Within mBEEF, V2MoSe4Te2 [P-6m2, No. 187] is found to have an electronic DOS in a window of about ±0.2 eV centered on the Fermi energy of 0.252 states/eV per atom, a spin polarization near EF of 37.14 % and a largest local spin magnetic moment μ_spin of 1.381 μ_B. NbSn [I4/mmm] (+0.8% uniaxial strain along [001]) was studied in OFR2, where its electronic DOS in a window of about ±0.2 eV centered on the Fermi energy equals 0.729 states/eV per atom and its average band velocity magnitude at EF equals 3.468 10⁵ m/s. BaSrGa2F10 [C2, No. 5] was studied in r²SCAN, where its formation energy per atom equals -3.5 eV atom⁻¹. Nb5Te2 [I4/mmm, No. 139] (under biaxial strain of +2% in the (001) plane) was studied in LDA, where its electronic DOS in a window of about ±0.2 eV centered on the Fermi energy equals 0.875 states/eV per atom. Within PBEsol+D4, Cs2AuH5 [I4mm, No. 107] (under biaxial strain of -2% in the (001) plane) is found to have a cell volume per atom of 21 Å3/atom. Pd8SbP2 [C2/m, No. 12] (under biaxial strain of -0.75% in the (100) plane) was studied in r²SCAN, where its longest Pd–neighbour distance in the first coordination sphere equals 2.489 Å and its relative change in the (100) interplanar spacing equals 0.802 %. Within mBEEF, Ca3NbFe2S9 [P-3m1, No. 164] is found to have an electronic DOS in a window of about ±0.4 eV centered on the Fermi energy of 0.373 states/eV per atom, a spin polarization near EF of -33.07 % and a largest local spin magnetic moment μ_spin of 3.260 μ_B. Within r²SCAN, Ni5Al3 [Cmmm, No. 65] is found to have an electronic DOS in a window of about ±0.2 eV centered on the Fermi energy of 0.459 states/eV per atom. Within rev-vdW-DF2, Sn2PtS3Se3 [P3m1, No. 156] (under uniaxial strain of +1% in the [1-100] direction) is found to have a cell volume per atom of 23 Å3/atom. La2AgSi [Fm-3m, No. 225] was studied in r2SCAN+rVV10, where its cell volume per atom equals 26 Å3/atom. Within PET-OMat-S (machine-learned potential), Al4As3Sb [R3m] (+2% uniaxial strain along [0001]) is found to have a strain energy of 3.514 meV atom⁻¹ and a uniaxial stress (tension positive) of 2.240 GPa. Within mBEEF, MgBe3Se4 [P-43m, No. 215] is found to have a cell volume per atom of 19 Å3/atom. Rh2AgGe [Pm-3m, No. 221] was studied in HISS+SOC (remark: doubtful: it includes the strain energy of another functional's geometry), where its ΔE vs. Fm-3m order equals -61.46 meV atom⁻¹. AuPb [P63/mmc] (on the lattice of AuSn) was studied in WC+SOC, where its electronic DOS in a window of about ±0.2 eV centered on the Fermi energy equals 0.315 states/eV per atom and its average band velocity magnitude at EF equals 11.58 10⁵ m/s. Within TM, InGa3PBi3 [Pmm2] (remark: doubtful: it includes the strain energy of another functional's geometry) is found to have a formation energy per atom of 0.1 eV atom⁻¹. PtCu [Pm-3m] was studied in PET-OMat-S (machine-learned potential), where its formation energy per atom equals -0.1 eV atom⁻¹. Cu3CS4 [I-42m, No. 121] (under uniaxial strain of +0.5% in the [001] direction) was studied in HISS (remark: doubtful: the average over energy may be far from the value at the Fermi level itself, and can even change the other way), where its electronic DOS in a window of about ±0.2 eV centered on the Fermi energy equals 0.543 states/eV per atom. Co2WAl2 [I4/mmm] was studied in HSE06 (remark: doubtful: the cell is unstable against strain in DFT), where its C11 equals 91.36 GPa, its C12 equals 287.5 GPa, its C13 equals 98.90 GPa, its C33 equals 222.0 GPa and its C44 equals 85.51 GPa. Zr2Ni4GaSb [P-3m1, No. 164] (under uniaxial strain of -2% in the [1-100] direction) was studied in HSE06, where its calculated electronic band gap equals 0.0 eV. Within r²SCAN, Sr2AgO2Br [R-3m, No. 166] is found to have a median energy of optical transitions of 7.824 eV. Within PBEsol+U, In2MnZnF6 [Fm-3m, No. 225] (under uniaxial strain of -3% in the [110] direction) is found to have a magnetic moment of 0.5 μB/atom. Mg3Hg4Se7 [R3m, No. 160] was studied in PET-MAD-S 1.6 (machine-learned potential) (remark: without LO-TO splitting), where its highest optical phonon frequency at Γ equals 317 cm⁻¹. Measurements on HfO2 (phase not stated) find a band gap of 5.8 eV. Within LDA, anatase hafnium(IV) oxide [I4_1/amd, No. 141] is found to have a calculated electronic band gap of 4.3 eV. BaLaCoRuO6 [I-4] was studied in mBEEF, where its magnetic moment equals 0.6 μB/atom.